Simulation summary

Task: estimate the r2SCAN result for tetragonal CaIr2Pb7 (space group I4/mmm).
Answer: density of states within about 0.2 eV of the Fermi energy 0.515 states/eV per atom, shear modulus (VRH average) 15.66 GPa, Hill-averaged Young's modulus 43.52 GPa, elastic constant C11 90.50 GPa, elastic constant C12 67.71 GPa and elastic constant C13 48.42 GPa

Task: estimate the mBEEF result for NiAs-type AlAs (space group P63/mmc) (+2% biaxial strain in the (0001) plane).
Answer: density of states within about 0.2 eV of the Fermi energy 0.120 states/eV per atom, total energy per atom referenced to zero strain 8.912 meV atom⁻¹ and mean in-plane stress σ∥ (positive = tensile) 4.018 GPa

Task: estimate the r2SCAN+rVV10 result for rhombohedral Ge2MnTe4 (space group R-3m) (+1.5% biaxial strain in the (0001) plane, other dimensions held).
Answer: density of states within about 0.2 eV of the Fermi energy 0.422 states/eV per atom, spin polarization around the Fermi energy 58.73 %, highest spin magnetic moment among all atomic sites 3.923 Bohr magnetons and mean in-plane stress σ∥ (positive = tensile) 1.472 GPa

Task: estimate the BEEF-vdW result for cubic Rb2NbBr6 (space group Fm-3m).
Answer: density of states within about 0.2 eV of the Fermi energy 1.303 states/eV per atom